Simulation summary

[rev-vdW-DF2] ordered Sb₂S₀.₅Te₂.₅, neutral S-on-Sb antisite defect (SSb) (site 3 of 4) in a sheet, 20 atoms per supercell, pure elements as reference (remark: doubtful: it includes the strain energy of another functional's geometry): formation enthalpy = 1.00 eV
[MACE-MPA-0+D3(BJ) (machine-learned potential)] Mg₃Cd₄ZnO₈ [Pmm2, no. 25], neutral Cd vacancy (VCd) (site 2 of 3), 32 atoms per supercell, pure elements as reference: formation enthalpy = 2.64 eV